The (100) surface of Mg3Rh2Zn4 (space group C2/m) (8.3 Å film) was studied in HSE06, where its density of states within about 0.2 eV of the Fermi level equals 0.262 states/eV per atom.
A neutral Te vacancy in UOTe (space group P4/nmm) (24-atom cell) was studied in PBEsol, where its net spin moment of the cell equals 17.98 μB and its largest spin moment on one atom equals 1.802 μB.
Within r2SCAN+D3(BJ), an atomically thin sheet of Te2As2Se (space group R-3m) (3-layer stack) is found to have an ionization potential of 4.86 eV.
La substituting for Sr in Sr-Pt compound Sr3Pt (space group P312) (1/18 substitution) was studied in PBEsol, where its substitution energy equals 0.14 eV.
The (11-20) facet of calcium ruthenium oxide CaRu2O6 (space group P-31m) (10.4 Å thick film) was studied in PBEsol, where its ionization potential equals 5.27 eV.
N substituting for S (5-fold site) in ordered Sn0.25Ge0.75S0.5Te0.5 (space group Pm) (1/8 substitution) was studied in HSE06, where its computed widest gap near the Fermi level equals 0.624 eV and its computed gap between filled and empty levels equals 0.000 eV.
Within r2SCAN, Nb substituting for Ti in TiCoAs (space group Pnma) (1 in 8) is found to have a substitution energy of 0.85 eV.
The (0001) surface of La2Pd6B (space group P-3m1) (15.9 Å film) was studied in HSE06 (remark: doubtful: it includes the strain energy of another functional's geometry), where its surface energy equals 0.87 J/m².
the Ta-Ti-V-Cu compound TaTiV3Cu (space group R3m) was studied in r2SCAN, where its volume equals 14.4 Å³ per atom.
The (100) facet of lanthanum palladium zinc germanide LaPdZnGe2 (space group I-4m2) (4.2 Å thick film) was studied in r2SCAN+SOC, where its surface energy equals 1.24 J/m².
Within PBEsol, the (010) facet of calcium manganese fluoride CaMnF6 (space group C2/m) (14.3 Å thick film) is found to have an electron affinity of 6.24 eV.
Within vdW-DF3-opt1, the (100) facet of scandium selenide Sc2Se (space group Pnma) (10.8 Å thick film) is found to have a density of states within about 0.2 eV of the Fermi level of 1.093 states/eV per atom.
the Pu-Zn-Pd compound Pu2Zn3Pd (space group R-3m) was studied in HSE06 (remark: not the ground state; doubtful: it includes the strain energy of another functional's geometry), where its energy of mixing from PuZn2 and PuPd2 in the Fd-3m structure equals -138.7 meV/atom.
Y8SnSb3Te4 (space group R-3m) was studied in r2SCAN, where its density of states within about 0.4 eV of the Fermi level equals 0.348 states/eV per atom.
Within PBEsol, ordered InP0.5As0.25Sb0.25(11-20) (space group P3m1) (10.7 Å thick film) is found to have a surface energy of 0.44 J/m².
Within HSE12s, the calcium magnesium zinc nitride CaMg2ZnN (space group P4/mmm) is found to have a bulk modulus of 64 GPa.